compound, symmetry, case, functional, remark, result
ScSi, "Cmcm, orthorhombic", "Si randomly substituted for Sc, 12% of Sc sites, equivalent to 6.2 per 100 total lattice sites", DFT-PBEsol, many defects may have changed form on relaxing, typical nearest-neighbour Sc–Sc separation 3.28 Å; typical dNN(Sc→Si) 2.72 Å; typical nearest-neighbour Si–Si separation 2.40 Å
Al3Sc, "Pm-3m, cubic", "Sc randomly substituted for Al, 4% of Al sites, equivalent to 2.9 per 100 total lattice sites", DFT-PBEsol, -, typical nearest-neighbour Sc–Sc separation 3.82 Å; typical dNN(Sc→Al) 2.87 Å; typical nearest-neighbour Al–Al separation 2.88 Å